According to DFT-r2SCAN, the (100) surface of Rh3Sn4 (C2/m) (6.3 Å film) has a calculated band gap of 0.00 eV.